{"formula": "TiO2", "sg": "Pnma, no. 62", "xc": "r2SCAN", "shear modulus [GPa]": 23, "Young's modulus [GPa]": 52, "observed": "TiO2 (phase not stated): Young's modulus 283 GPa (298 K, isotropic average from single-crystal elastic constants); TiO2 (tetragonal): shear modulus 113 GPa (polycrystal, 293 K)"}
{"formula": "MgOs2O6", "sg": "P4_2/mnm, no. 136", "xc": "r2SCAN", "shear modulus [GPa]": 92, "Young's modulus [GPa]": 241}
{"formula": "tungstenite (WS2)", "sg": "P6_3/mmc, no. 194", "xc": "r²SCAN+rVV10", "shear modulus [GPa]": 43, "Young's modulus [GPa]": 105, "observed": "WS2 (P63/mmc): Young's modulus 302.4 GPa (monolayer)"}
{"formula": "Zr2FeSi2", "sg": "P4/mbm, no. 127", "xc": "r2SCAN", "shear modulus [GPa]": 94, "Young's modulus [GPa]": 231}